- (010) Ga2AsSb surface [#31], 16.7 Å film: HSE06 valence band maximum below the vacuum level 5.0 eV
- (010) AgTeSe4 surface [#13], 7.9 Å film: HSE06 D(E) averaged from about 0.2 eV below to about 0.2 eV above EF 0.275 states/eV per atom
- (110) Pt3Ag5 surface [#123], 9.9 Å film: BLYP (remark: doubtful: it includes the strain energy of another functional's geometry) surface energy per unit area 0.8 J/m^2
- Co2FeSi [#221]: WC calculated VBM–CBM gap 0.0 eV
- Ti3AsN [Cmcm], neutral As vacancy, 30-atom cell, from the pure elements: PBEsol E_form 3.6 eV
- Co4Pt5Ni [P4/mmm], Mn substituting for Co (site 2 of 2), 12.5% Mn: r2SCAN D(E) averaged from about 0.4 eV below to about 0.4 eV above EF 0.808 states/eV per atom, degree of spin polarisation around EF -56.80 %, total spin magnetic moment of the cell 23.74 μB, maximum local spin moment 3.951 μB
- RuCo5Cu2 [Immm]: PBEsol+DMFT max. long-lived d moment (PM state) 0.978 μB, largest equal-time local magnetic moment of any d shell 1.673 μB, quasiparticle mass renormalization 2.545
- BaSrCrO4 [P21/m], (010) surface, 5.8 Å film: r2SCAN surface energy per unit area 0.6 J/m^2
- (001) FeSeS surface [#198], 8.3 Å film: HSE12 valence band maximum below the vacuum level 6.3 eV
- In3S4 [#141], Zr_In (6-fold site), 1 in 12: r2SCAN (remark: doubtful: it includes the strain energy of another functional's geometry) substitution energy E_sub -2.3 eV
- (010) La2PtSi2 surface [#12], 4.3 Å film: HSE06 (remark: doubtful: it includes the strain energy of another functional's geometry) surface energy per unit area 1.2 J/m^2
- Ge6Si5C [Pm]: HSEsol D(E) averaged from about 0.4 eV below to about 0.4 eV above EF 0.029 states/eV per atom
- (001) rock-salt PuSb surface, 15.3 Å film: PBEsol+SOC work function Φ 3.9 eV
- YNiCuZn [#160]: HSE06 calculated VBM–CBM gap 0.0 eV
- RbGaSbH [#156]: PBEsol conduction-band effective mass 0.06 mₑ
- YSc2Ir3 [#123]: r2SCAN lattice constant a 3.262 angstrom, lattice parameter c 10.00 angstrom, theoretical density 11.79 g/cm^3, mean nearest-neighbour (NN) spacing 2.814 angstrom, shortest interatomic distance 2.779 angstrom
- (001) monazite-type PbSeO4 surface, 3.5 Å film: r2SCAN surface energy per unit area 0.3 J/m^2
- YTaN2 [#166], Lu_Y, 1 in 7: r2SCAN+rVV10 D(E) averaged from about 0.4 eV below to about 0.4 eV above EF 0.317 states/eV per atom
- Sb4O5Cl2 [#14], Te_Cl, 1 in 8: r2SCAN lattice constant a 6.479 angstrom, cell parameter along the b axis 5.154 angstrom, lattice parameter c 13.47 angstrom, d_avg (doped site to nearest atom) 3.065 angstrom, change in average atomic volume 1.590 %
- (010) InAl4PAs4 surface [#8], 4.0 Å film: LDA valence band maximum below the vacuum level 5.7 eV
- Pd2Au5Ag [#55], neutral V_Au (site 2 of 3), 32-atom cell: BEEF-vdW D(E) averaged from about 0.4 eV below to about 0.4 eV above EF 0.355 states/eV per atom
- (100) Sc5Co surface [#12], 15.2 Å film: PBEsol work function Φ 3.2 eV
- (100) Ag2Cu3 surface [#123], 6.9 Å film: PBEsol D(E) averaged from about 0.2 eV below to about 0.2 eV above EF 0.319 states/eV per atom
- Mo2C [#58], neutral O_i, 24-atom cell: vdW-DF2 (remark: doubtful: the average over energy may be far from the value at the Fermi level itself, and can even change the other way) D(E) averaged from about 0.4 eV below to about 0.4 eV above EF 0.554 states/eV per atom